TASK run on normal Si-Si bond with added oxygen near the Si(001)/SiO2 interface in model 3, in the silicon, 1.6 Å away from interface 1 (remark: one site in one model; a metastable level in HSE06; the defect moves or rebonds away from this site; the same calculation in HSE06 missed its lab check) finished: ε(+2/+1) − E_VBM, Si = 0.04 eV
r²SCAN+rVV10 run on phosphosilicate glass with one P to eight Si (remark: the glass is a bond-switching model) finished: computed band gap including tail states = 5.88 eV